At the r²SCAN+rVV10 level, Ba5AlI5 (C2/m, monoclinic) shows an orbital-resolved DOS at E_F for Ba 5d (eV⁻¹ per Ba atom) of 0.33, an orbital-resolved DOS at E_F for Al 3p (eV⁻¹ per Al atom) of 0.97 and an orbital-resolved DOS at E_F for I 5p (eV⁻¹ per I atom) of 0.016.
At the DFT (r2SCAN) level, Sc3Ir2In4 (P-6, hexagonal) shows an orbital-resolved DOS at E_F for Sc 3d (eV⁻¹ per Sc atom) of 0.50, an orbital-resolved DOS at E_F for Ir 5d (eV⁻¹ per Ir atom) of 0.36, an orbital-resolved DOS at E_F for In 5s (eV⁻¹ per In atom) of 0.019 and an orbital-resolved DOS at E_F for In 5p (eV⁻¹ per In atom) of 0.28.
At the DFT (r2SCAN) level, MnCo3B4 (Pm, monoclinic) shows an orbital-resolved DOS at E_F for Mn 3d (eV⁻¹ per Mn atom) of 0.81, an orbital-resolved DOS at E_F for Co 3d (eV⁻¹ per Co atom) of 0.75 and an orbital-resolved DOS at E_F for B 2p (eV⁻¹ per B atom) of 0.086.
At the DFT (r2SCAN) level, Mg2Cu2Ga3 (C2/m, monoclinic) shows an orbital-resolved DOS at E_F for Cu 3d (eV⁻¹ per Cu atom) of 0.071, an orbital-resolved DOS at E_F for Ga 4s (eV⁻¹ per Ga atom) of 0.064 and an orbital-resolved DOS at E_F for Ga 4p (eV⁻¹ per Ga atom) of 0.30.